First-principles data

Ga1 N3 Sc2 (space group P-3m1), +1.2% isotropic strain within the (0001) plane by r²SCAN => hole mass (harmonic mean over directions) 0.681 m_e, energy relative to the unstrained cell 4.927 meV/atom, mean in-plane stress, positive in tension 6.014 GPa
hcp Tc (space group P63/mmc), +2.4% uniaxial strain along [1-100], other dimensions held by vdW-DF-cx (remark: doubtful) => energy relative to the unstrained cell 11.61 meV/atom
Se2 Si1 Sn2 Te4, two-dimensional structure by r²SCAN => density of states within about 0.2 eV of the Fermi level 0.213 states/eV per atom
Ba1 Te3 Ti1 (space group P63/mmc) by SevenNet-l3i5 (machine-learned potential) (remark: without LO-TO splitting) => highest zone-center phonon frequency 194 cm⁻¹